Cs₂AgCl₃ (space group Pnma), Hᵢ⁰, pure-element reservoirs, 48-atom supercell by DFT-HSE06 -> E_form 1.75 eV
Cd₃HgZn₃S₇ (space group R3m), V_Cd⁰ (site 2 of 3), pure-element reservoirs, 42-atom supercell by r²SCAN+D3(BJ) (remark: doubtful: it includes the strain energy of another functional's geometry) -> E_form 4.05 eV
Pd₇Cu₂ (space group P3̄1m), V_Cu⁰, 27-atom cell, Pd-rich growth conditions by BEEF-vdW (remark: doubtful: it includes the strain energy of another functional's geometry) -> E_form 1.14 eV
CaLaBi6 (space group P4/mmm), neutral Bi vacancy (next to 8 Bi, 2 Ca and 2 La), 32-atom cell, from the pure elements by DFT-r2SCAN (remark: doubtful) -> E_form 0.21 eV
Ba3TaSn2O9 (space group P2/m), neutral Ba vacancy (site 1 of 2), 30-atom cell, from the pure elements by DFT (LDA) (remark: doubtful: it includes the strain energy of another functional's geometry) -> E_form 5.43 eV
AgRhF₄ (space group C2/c), V_Ag⁰, pure-element reservoirs, 24-atom supercell by DFT-PBEsol -> E_form 0.17 eV
MgCd2ZnSe4 (space group P-42m), neutral Cd interstitial, 32-atom cell, from the pure elements by r²SCAN+SOC (remark: doubtful: it includes the strain energy of another functional's geometry) -> E_form 2.50 eV
Mn2FePt2Ni7 (space group Cmmm), neutral Ni-on-Mn antisite, 24-atom cell, from the pure elements by DFT-PBEsol -> E_form 0.70 eV
AlSeO4F (space group P-1), neutral F interstitial, 28-atom cell, from the pure elements by DFT (LDA) (remark: doubtful: it includes the strain energy of another functional's geometry) -> E_form 0.65 eV
Sc₆N₅ (space group C2/m), V_N⁰ (site 1 of 3), 33-atom cell, Sc-rich growth conditions by DFT-PBEsol -> E_form 0.22 eV
RuIr₅ (space group Cmmm), V_Ru⁰, 36-atom cell, Ru-rich growth conditions by DFT-r2SCAN (remark: doubtful) -> E_form 2.25 eV
Sc₄InAl₂N₇ (space group Cm), In_Al⁰ (site 2 of 2), pure-element reservoirs, 42-atom supercell by DFT-HSE06 (remark: doubtful: it includes the strain energy of another functional's geometry) -> E_form 3.13 eV
Pb₃SSe₂ (space group P1̄), V_Pb⁰ (site 1 of 4), pure-element reservoirs, 24-atom supercell by DFT-HSE06 (remark: doubtful: it includes the strain energy of another functional's geometry) -> E_form 2.72 eV
RhCuAl2 (space group Fm-3m), neutral Al vacancy, 32-atom cell, from the pure elements by DFT-r2SCAN (remark: doubtful) -> E_form 1.83 eV
Sn₂GeS₃Se₃ (space group P3m1), Snᵢ⁰, pure-element reservoirs, 36-atom supercell by rVV10 (remark: doubtful) -> E_form -0.85 eV
Pb₂Sn₂S₃Te (space group P1̄), V_S⁰ (next to 2 Pb and 4 Sn), pure-element reservoirs, 32-atom supercell by DFT-HSE06 (remark: doubtful: it includes the strain energy of another functional's geometry) -> E_form 1.86 eV
Ni₇Si (space group Fm3̄m), Cᵢ⁰, 32-atom cell, Ni-rich growth conditions by DFT (LDA) (remark: doubtful: it includes the strain energy of another functional's geometry) -> E_form 1.02 eV
GaAlS₃, V_S⁰ (next to 3 Al and 1 Ga) in a sheet, pure-element reservoirs, 20-atom supercell by MACE-MPA-0+D3(BJ) (machine-learned potential) -> E_form 2.82 eV
Mn₂FeSi (space group I4/mmm), V_Si⁰, pure-element reservoirs, 32-atom supercell by DFT-PBEsol (remark: doubtful) -> E_form 4.14 eV
AcZn₂PN₄ (space group I4̄2m), Heᵢ⁰, pure-element reservoirs, 32-atom supercell by N12 (remark: doubtful: it includes the strain energy of another functional's geometry) -> E_form 1.93 eV
Na₂LiIrCl₆ (space group R3), Naᵢ⁰, pure-element reservoirs, 40-atom supercell by r²SCAN+D3(BJ)-ATM -> E_form -1.03 eV
TiTe (space group P4/nmm), neutral C interstitial, 32-atom cell, Ti-rich by BEEF-vdW (remark: doubtful: it includes the strain energy of another functional's geometry) -> E_form 1.85 eV
anti-K2NiF4-type K₄OBr₂, V_K⁰ (14-fold site), pure-element reservoirs, 35-atom supercell by DFT-PBEsol -> E_form 1.99 eV
WMo₂VSe₈ (space group P3m1), Seᵢ⁰, pure-element reservoirs, 36-atom supercell by DFT-HSE06 (remark: doubtful: it includes the strain energy of another functional's geometry) -> E_form 2.06 eV
Hf₂SnSb₃ (space group P4̄m2), V_Sb⁰ (5-fold site), pure-element reservoirs, 24-atom supercell by LDA+SOC (remark: doubtful: it includes the strain energy of another functional's geometry) -> E_form 2.98 eV
Sn₄Si₄CGe₇ (space group Pm), V_Si⁰ (site 3 of 4), pure-element reservoirs, 32-atom supercell by DFT-HSE06 (remark: doubtful: it includes the strain energy of another functional's geometry) -> E_form 1.66 eV
MgSc₂Sn (space group P4/mmm), Sc_Sn⁰, pure-element reservoirs, 32-atom supercell by DFT (LDA) (remark: doubtful: it includes the strain energy of another functional's geometry) -> E_form 2.43 eV
Au8Cu3 (space group C2/m), neutral Cu vacancy (next to 12 Au), 33-atom cell, Cu-rich by vdW-DF3-opt1 (remark: doubtful: it includes the strain energy of another functional's geometry) -> E_form 0.60 eV
PdRh₂Se₄ (space group I4₁/amd), V_Pd⁰, pure-element reservoirs, 28-atom supercell by DFT (LDA) (remark: doubtful: it includes the strain energy of another functional's geometry) -> E_form 1.08 eV
TaWSe₃Te (space group P6̄m2), V_Se⁰ (site 3 of 3), pure-element reservoirs, 36-atom supercell by TM (remark: doubtful: it includes the strain energy of another functional's geometry) -> E_form 3.93 eV
Pb₃CdSn₂Se₆ (space group P1), Cd_Pb⁰ (site 3 of 3), pure-element reservoirs, 24-atom supercell by r²SCAN+rVV10 -> E_form 0.20 eV
MgPtPdAg (space group Pmmm), V_Ag⁰, pure-element reservoirs, 32-atom supercell by r²SCAN+D3(BJ) -> E_form 1.57 eV